First-principles data

At the r²SCAN level, InCuFe₂Se₄ (I4̄2m, tetragonal) shows a DOS near EF (about ±0.2 eV) of 0.170 states/eV per atom and a maximum site-projected spin moment of 3.199 μB.
According to PBEsol, Sc3TiSn2N2 (P3m1) (-0.8% biaxial strain in the (0001) plane) has a DOS near EF (about ±0.2 eV) of 0.377 states/eV per atom, a strain energy Es of 1.851 meV per atom and a mean in-plane stress σ∥ (positive = tensile) of -2.381 GPa.
At the r²SCAN-L level, Pt₆AgAu (P4/mmm, tetragonal) ((001) plane strained biaxially by -1.5%) shows a DOS near EF (about ±0.2 eV) of 0.971 states/eV per atom and a mean in-plane stress σ∥ (positive = tensile) of -2.893 GPa.
According to BEEF-vdW, Rh₄Ru (R3̄m, rhombohedral) has a DOS near EF (about ±0.2 eV) of 1.199 states/eV per atom.